According to MACE-MPA-0 (machine-learned potential), LiSc2NbO6 in #146 (+3% biaxial strain parallel to (0001)) has a volume of 13 Å^3/atom. At the MACE-MPA-0 (machine-learned potential) level, AgCuZnSnTe4 in #82 shows a B0 of 40 GPa. According to vdW-DF3-opt1, SrMgO2 in P4/nmm has a computed Eg^dir of 3.424 eV. At the DSH level, cubic CaSiO3 perovskite in Pm-3m (+1% uniaxial strain along [001]) shows a computed Eg^dir of 8.269 eV. According to DFT (r2SCAN), Pb3CdTe4 in #47 (-1% biaxial strain parallel to (001)) has a longest Cd–neighbour distance in the first coordination sphere of 3.206 Å and a strain along the (001) plane normal of 0.694 %. According to PET-OMAD-S (machine-learned potential), Al3P2As in #156 has a Hill-averaged shear modulus GH of 40.10 GPa, a Hill Young's modulus EH of 102.7 GPa, a c11 of 140.3 GPa, a c12 of 52.10 GPa, a c13 of 42.14 GPa and a c33 of 147.6 GPa. At the PBEsol+SOC level, SrCuF4 in I4/mcm shows a net magnetization of 0.2 μB per atom. At the DFT (PBEsol) level, CrMn2Ga in #225 (+1.2% biaxial strain parallel to (001)) (remark: doubtful) shows a volume of 11 Å^3/atom.